First-principles data

BLYP+D3(BJ) run on ordered InSe0.5S0.5, two-dimensional crystal, parallel-stacked bilayer, S on top of Se finished: calculated smallest direct gap = 1.109 eV
DFT-PBEsol run on GaAlSb2 (R3m) (remark: doubtful: it includes the strain energy of another functional's geometry) finished: energy of formation = -0.11 eV per atom
SCAN run on AuNiPdIn (#156) (remark: doubtful: it includes the strain energy of another functional's geometry) finished: energy of formation = 0.12 eV per atom
HSE06@PBE run on ordered Zn0.5Cd0.5Te (#115) finished: calculated band gap = 1.69 eV
rev-vdW-DF2 run on PtS2, sheet, two layers, turned 180°, S over S finished: binding energy of the two layers = 0.197 J/m²
rev-vdW-DF2 run on PbSe, sheet finished: lattice constant a = 4.020 Å, mean distance to the nearest neighbour = 2.807 Å, height between the outermost atoms = 1.578 Å
PET-MAD-S 1.6 (machine-learned potential) run on Mg3Zn3SSe5 (#8), superlattice with 1/1 periodicity finished: bulk modulus = 54 GPa
PW91 run on ordered CoPdGe0.5Si1.5 (#6) (remark: doubtful: it includes the strain energy of another functional's geometry) finished: energy of formation = -0.46 eV per atom
PBE+D3(BJ) run on InGaTe2, sheet, two layers, turned 180°, Te over In (remark: doubtful) finished: ionization potential = 5.06 eV
PET-OMAD-S (machine-learned potential) run on Pb2CSn (#156) finished: volume = 25.0 Å³ per atom
DFT-HSE06 run on GaSe, sheet finished: calculated band gap = 2.95 eV
PBE+D3(BJ) run on NbSSe, two-dimensional crystal finished: energy of formation = -0.91 eV per atom